DFT results

lithium bismuthate (space group R3c, no. 161), at the lattice parameters of LiNbO3 | DFT-PBEsol | hole conductivity effective mass (directional harmonic mean) 1.702 m_0
silicon ditelluride (space group Pa-3, no. 205), under uniaxial strain of +1.6% in the [111] direction | DFT-r2SCAN | electronic density of states near the Fermi level (within about 0.4 eV) 0.564 states/eV per atom | energy relative to the unstrained structure 1.388 meV atom⁻¹ | uniaxial normal stress (compression negative) 1.005 GPa
B2 CoFe (space group Pm-3m) | PBEsol+SOC | magnetization M 2.2 μ_B/atom [measured: saturation moment per atom = 2.5 μB (0 K)]
NbCoSe2 (space group P-4m2), +3.6% biaxial strain in the (001) plane | PBEsol+DMFT | largest long-lived d-shell local moment in the paramagnetic state 0.557 Bohr magnetons | largest equal-time local magnetic moment of any d shell 1.726 Bohr magnetons | QP mass enhancement 1.696
IrCoCu2Al6 (space group P3m1, no. 156) | DFT-PBEsol | electronic density of states near the Fermi level (within about 0.2 eV) 0.264 states/eV per atom
Mn2Pt3Ni5 (space group P4/mmm, no. 123) | MACE-MPA-0 (machine-learned potential) | volume 13 Å^3/atom
CuScSe2 (space group P3m1) | MGGAC | calculated E_gap 1.1 eV
SrPdZnAs2 (space group I-4m2, no. 119) | DFT-r2SCAN | electronic density of states near the Fermi level (within about 0.2 eV) 0.448 states/eV per atom